Computed values

Q: What does transition-state theory on r²SCAN+rVV10 (no better than guessing on published processes) give for the initial uptake of tetrakis(dimethylamido)hafnium with no inhibitor on bare WC(0001), ending in W versus amorphous HfO2 with 6.7 OH per nm² (precursor at 10 Pa) (remark: this method missed its lab check on sticking probabilities; first steps on ideal surfaces, not a film's selectivity; one patch of a glass that a learned potential made; this approach missed its lab check on selectivity; uptake on WC(0001) may be too high)?
A: The log₁₀(r(WC(0001))/r(HfO<sub>2</sub>)), T = 150 °C is 0.0, the log₁₀(r(WC(0001))/r(HfO<sub>2</sub>)), T = 250 °C is 0.0 and the log₁₀(r(WC(0001))/r(HfO<sub>2</sub>)), T = 350 °C is 0.0.